Formula & Case & Method & Remark & Energy of the parent bulk crystal relative to the bulk monoclinic (P21/c) phase [meV per cation] \\
\hline
a free-standing (111) film of 5 cation layers cut from cubic (Fm-3m) HfO2 & with 4 H2O taken up on each face per 44 Å² cell & r2SCAN+rVV10 & not checked against measurements & 203.1 \\
a free-standing (110) film of 4 cation layers cut from tetragonal (P42/nmc) Hf0.5Zr0.5O2 & indexed on a 3.6 × 3.6 × 5.2 Å cell, Hf and Zr in alternate planes, with 2 × (O replaced by 2 F) on each face per 26 Å² cell & r2SCAN on r2SCAN+rVV10 geometries & not checked against measurements & 114.1 \\
a free-standing (101) film of 8 cation layers cut from polar orthorhombic (Pca21) ZrO2 & polar axis c, with 5 H2O taken up on each face per 37 Å² cell & r2SCAN+rVV10 & not checked against measurements & 34.8 \\